Ti<sub>2</sub>CoAl<sub>2</sub> (space group I4mm, No. 107) was studied in DFT-r2SCAN, where its average DOS within approximately ±0.4 eV of the Fermi level equals 0.749 states/eV per atom.
Within PET-OMat-S (machine-learned potential), Sr4SeSTe2 (space group Pmm2) is found to have a bulk elastic modulus of 37 GPa.
Cs<sub>2</sub>MoBr<sub>6</sub> (space group P-3m1, No. 164) was studied in DFT-r2SCAN, where its magnetic moment per atom equals 0.22 μB per atom.
Within DFT-PBEsol, Nb2Fe (space group I4/mmm) is found to have a cell length a of 3.103 Å, a cell parameter along the c axis of 9.469 Å, a D<sub>calc</sub> of 8.803 g cm⁻³, an average nearest-neighbor distance ⟨d<sub>NN</sub>⟩ of 2.647 Å and an average bond length from Nb to its 14 closest atoms of 2.893 Å.
Within DFT-r2SCAN, BaPtGaSnGe (space group Aem2, No. 39) (1 + 1 superlattice) is found to have a cell volume per atom of 23.5 Å³/atom.
Ta3Nb3Zn2 (space group R-3) (2 + 2 superlattice) was studied in SevenNet-0 (machine-learned potential), where its bulk elastic modulus equals 169 GPa.
Within DFT-HSE06, Cu<sub>3</sub>In (space group Pmmn, No. 59) is found to have an average DOS within approximately ±0.4 eV of the Fermi level of 0.262 states/eV per atom.
Within r2SCAN+D3(BJ), PdTeSe (space group P3m1) (1 + 1 superlattice) is found to have a bulk elastic modulus of 67 GPa.
Within DFT-PBEsol, Y4O (space group C2/c) is found to have a cell volume per atom of 27.3 Å³/atom.
WHfS<sub>4</sub> (space group Cmm2, No. 35) was studied in r2SCAN+D3(BJ), where its cell volume per atom equals 20.0 Å³/atom.
NbSiAs (space group P4/nmm, No. 129) was studied in DFT-r2SCAN, where its E<sub>f</sub> equals -0.65 eV atom⁻¹.
Ge<sub>2</sub>BiAsSe<sub>2</sub> (space group Cm, No. 8) (1 + 1 superlattice) was studied in r2SCAN+D3(BJ), where its average DOS within approximately ±0.4 eV of the Fermi level equals 0.087 states/eV per atom.
CaMgGeSiN4 (space group P1) (2 + 2 superlattice) was studied in DFT-r2SCAN, where its cell volume per atom equals 11.9 Å³/atom.
VMoNi<sub>4</sub> (space group Pmmm, No. 47) (1 + 1 superlattice) was studied in DFT-r2SCAN, where its D<sub>calc</sub> equals 9.123 g cm⁻³, its average nearest-neighbor distance ⟨d<sub>NN</sub>⟩ equals 2.494 Å, its cell length a equals 2.555 Å, its unit cell dimension b equals 3.582 Å, its cell parameter along the c axis equals 7.592 Å and its average bond length from V to its 12 closest atoms equals 2.525 Å.
Within DFT-r2SCAN, CoPdGe<sub>2</sub> (space group Pmc2<sub>1</sub>, No. 26) (1 + 1 superlattice) is found to have an E<sub>f</sub> of -0.26 eV atom⁻¹.
Within DFT-r2SCAN, HfBi<sub>2</sub> (space group P4/nmm, No. 129) is found to have an E<sub>f</sub> of -0.06 eV atom⁻¹.
Within DFT (LDA), Hf<sub>2</sub>Sn<sub>2</sub>S<sub>7</sub>Te (space group Cm, No. 8) is found to have a theoretical VBM–CBM gap of 0.00 eV.
Within DFT-PBEsol, MnPd<sub>2</sub>Pt<sub>2</sub>Ni<sub>3</sub> (space group I4mm, No. 107) (1 + 1 superlattice) is found to have a magnetic moment per atom of 0.83 μB per atom.
Ru<sub>2</sub>CuAl<sub>2</sub> (space group I4mm, No. 107) was studied in r2SCAN+rVV10 (remark: doubtful: it includes the strain energy of another functional's geometry), where its E<sub>f</sub> equals -0.38 eV atom⁻¹.
Co<sub>4</sub>PdPtNi<sub>6</sub> (space group P3m1, No. 156) (1 + 1 superlattice) was studied in PBEsol+DMFT, where its largest paramagnetic-state d-shell local moment at long times equals 1.337 Bohr magnetons, its maximum equal-time d-shell moment equals 1.796 Bohr magnetons and its quasiparticle mass enhancement equals 2.836.
As measured, MnSe2 (P-3m1) has a saturation moment per atom of 1.3 μB (monolayer, film, approximate, MBE-grown on GaSe-seeded GaAs). 1T-manganese diselenide was studied in LDA (VWN), where its magnetic moment per atom equals 0.94 μB per atom.
Ti<sub>2</sub>Ni<sub>3</sub> (space group Cmcm, No. 63) was studied in DFT-HSE06, where its E<sub>f</sub> equals -0.40 eV atom⁻¹.
Within rigid-ion Morse (force field), Ca<sub>2</sub>SiGeO<sub>6</sub> (space group Fm-3m, No. 225) (1 + 1 superlattice) is found to have a cell volume per atom of 10.1 Å³/atom.
Fe<sub>2</sub>CuCo<sub>2</sub>NiCdGa (space group Pmm2, No. 25) (1 + 1 superlattice) was studied in DFT-PBEsol, where its cell volume per atom equals 12.1 Å³/atom.